DFT results

We ran HSE06+D3(BJ) on a 2D sheet of MoWS3Se in C2/m (2 layers thick) and found that its EA is 4.25 eV. We ran MS-PBEl on a neutral silver-site vacancy (next to 10 Ag and 2 Se) in Ag5Se in P-62m (36-atom supercell) and found that its DOS within ~0.4 eV of EF is 0.203 states/eV per atom.